[rev-vdW-DF2] surface decomposition of SiHF₂* to SiHF* + F* on the Si termination of tetragonal-phase MoSi₂(112) (remark: the saddle is mainly another motion than the bond's breaking): d_TS(F-Si), breaking bond = 1.66 Å, modulus of the imaginary harmonic frequency of the transition structure on a rigid slab = 23 cm⁻¹, q_Bader(ads) at the TS = -0.28 e, ΔZPE‡ (forward) = -0.01 eV
[rev-vdW-DF2] the reaction SiClF* → SiCl* + F* on Si-terminated CoSi2(111): d_TS(F-Si), breaking bond = 2.37 Å, modulus of the imaginary harmonic frequency of the transition structure on a rigid slab = 128 cm⁻¹, q_Bader(ads) at the TS = -0.51 e, ΔZPE‡ (forward) = -0.03 eV
[rev-vdW-DF2] SiF₃(ads) → SiF₂(ads) + F(ads) on NiSi(010) (Ni/Si termination, b < a < c): d_TS(F-Si), breaking bond = 2.21 Å, modulus of the imaginary harmonic frequency of the transition structure on a rigid slab = 75 cm⁻¹, q_Bader(ads) at the TS = -0.58 e, ΔZPE‡ (forward) = -0.04 eV
[rev-vdW-DF2] SiCl₃F(ads) → SiCl₃(ads) + F(ads) on Si-terminated C54-phase TiSi₂(111) (remark: DFT didn't follow the whole path): d_TS(F-Si), breaking bond = 1.71 Å, modulus of the imaginary harmonic frequency of the transition structure on a rigid slab = 42 cm⁻¹, q_Bader(ads) at the TS = -0.46 e, ΔZPE‡ (forward) = -0.03 eV
[rev-vdW-DF2] the reaction SiFI* → SiI* + F* on Si-terminated PtSi(011) (axes b < a < c): d_TS(F-Si), breaking bond = 1.87 Å, modulus of the imaginary harmonic frequency of the transition structure on a rigid slab = 7 cm⁻¹, q_Bader(ads) at the TS = 0.20 e, ΔZPE‡ (forward) = -0.02 eV
[rev-vdW-DF2] F atom transfer from adsorbed SiClF₂ to the Si-terminated NbSi₂(101̄2) surface, leaving SiClF*: d_TS(F-Si), breaking bond = 2.13 Å, modulus of the imaginary harmonic frequency of the transition structure on a rigid slab = 58 cm⁻¹, q_Bader(ads) at the TS = -0.82 e, ΔZPE‡ (forward) = -0.02 eV
[rev-vdW-DF2] SiF₂I* ⟶ SiFI* + F* dissociation on the mixed Ru/Si-terminated (110) facet of RuSi (CsCl type): d_TS(F-Si), breaking bond = 2.34 Å, modulus of the imaginary harmonic frequency of the transition structure on a rigid slab = 140 cm⁻¹, q_Bader(ads) at the TS = -0.40 e, ΔZPE‡ (forward) = -0.03 eV